Calculated properties

DFT-LDA run on ordered MoSe₀.₅Te₁.₅, point defect V_Te[0] (site 2 of 3) in a sheet, 36-atom host supercell, chemical potentials taken from the elemental phases (remark: doubtful: it includes the strain energy of another functional's geometry) finished: E_f = 1.62 eV
DFT (PBEsol) run on (100)-oriented tetragonal RbMgSb surface (P4/nmm), 7.3 Å slab finished: VBM depth below vacuum = 3.57 eV
HSE06 hybrid DFT run on CsBr3 (Pnma), (010) surface, 13.1 Å film finished: VBM depth below vacuum = 6.89 eV
HSE06 hybrid DFT run on rhombohedral MgMnC₂O₆ (R3̄) finished: calculated widest gap in the density of states around E_F = 5.450 eV, calculated gap between the highest occupied and lowest unoccupied levels = 5.450 eV, maximum atom-resolved spin moment = 4.495 μ_B
DFT (PBEsol) run on orthorhombic NbTi₅Si₆ (Immm), point defect Nb_Ti[0] (site 1 of 3), 24-site supercell finished: mean density of states in a window of roughly ±0.4 eV centred on E_F = 0.582 states/eV per atom
HSE06 hybrid DFT run on K2NaUCl6 (Fm-3m) finished: maximum atom-resolved spin moment = 2.912 μ_B
TASK run on (100)-oriented tetragonal IrSn₄ surface (P4/nbm), 6.3 Å slab finished: mean density of states in a window of roughly ±0.2 eV centred on E_F = 0.483 states/eV per atom
rVV10 run on monoclinic SnAt₂ (C2/m) finished: hole effective mass (harmonic mean over directions) = 0.336 mₑ, VRH shear modulus G = 7.48 GPa, Young's modulus (Voigt–Reuss–Hill average) = 19.72 GPa, ν_VRH = 0.317
HSE12 run on (112̄0)-oriented rhombohedral ordered InP₀.₇₅As₀.₂₅ surface (R3m), 8.4 Å slab finished: VBM depth below vacuum = 5.70 eV
HSE12s run on (110)-oriented tetragonal MgZr₂Mo surface (P4/mmm), 4.8 Å slab finished: calculated E_gap = 0.00 eV
rSCAN run on ScAl5N6 (P-4m2), neutral H interstitial, 48-atom cell, from the pure elements (remark: doubtful: it includes the strain energy of another functional's geometry) finished: E_f = 1.81 eV
HSE12 run on Mg3YCu8 (Cm), Ni substituting for Cu (site 1 of 4), 1 in 24 finished: mean density of states in a window of roughly ±0.4 eV centred on E_F = 0.363 states/eV per atom
r2SCAN+rVV10 run on tetragonal BaZrO₃ (BZO) (I4/mcm), point defect Co_Zr, on 1 of 6 sublattice sites (remark: doubtful: it includes the strain energy of another functional's geometry) finished: substitution energy = 9.35 eV
HSE06 hybrid DFT run on (010)-oriented orthorhombic In₃Al₂As₄Sb surface (Imm2), 8.5 Å slab finished: calculated lowest direct bandgap = 1.378 eV
HSE06 hybrid DFT run on Ta2Mo3 (P4/mmm), (001) surface, 8.0 Å film (remark: doubtful: it includes the strain energy of another functional's geometry) finished: E_surf = 4.21 J m-2
HSE06 hybrid DFT run on Pt3S2Se2Te2 (C2/m), (110) surface, 11.0 Å film (remark: doubtful: it includes the strain energy of another functional's geometry) finished: E_surf = 0.84 J m-2
HISS run on (112̄0)-oriented hexagonal Co₃Ni₂Ag surface (P6̄m2), 7.6 Å slab (remark: doubtful: the cells may be in different spin or electronic states, so their differences needn't come from the stated change) finished: work function φ = 4.09 eV
HSE06 hybrid DFT run on monoclinic NaAuI₃ (C2/m) finished: V/N = 39.5 Å³/atom
PBEsol+D3(BJ) run on monoclinic CdGePAs (Cc) finished: calculated lowest direct bandgap = 0.247 eV
DFT-LDA run on (100)-oriented monoclinic Ag₃Al surface (C2/m), 8.0 Å slab finished: calculated E_gap = 0.00 eV
r2SCAN meta-GGA run on tetragonal Si₄CGe₃ (P4̄m2), point defect V_Si[0] (next to 4 Ge), 64-site supercell finished: mean radial shift ⟨Δr⟩ of the defect's first neighbours (negative if inward) = -0.331 angstrom, greatest distance moved by any host atom = 0.442 angstrom
r2SCAN+rVV10 run on trigonal Mo₂VSnS₈ (P3m1), point defect Bi_Mo (site 1 of 2), on 1 of 6 sublattice sites (remark: doubtful) finished: net spin magnetic moment per cell = 3.499 μ_B
HISS run on monoclinic Hf₄Nb₂Al₃C₃ (C2/c), point defect Hᵢ[0], 24-site supercell finished: mean density of states in a window of roughly ±0.4 eV centred on E_F = 0.232 states/eV per atom
r2SCAN meta-GGA run on (110)-oriented tetragonal MgTaRh₂ surface (P4/mmm), 4.3 Å slab finished: mean density of states in a window of roughly ±0.2 eV centred on E_F = 0.759 states/eV per atom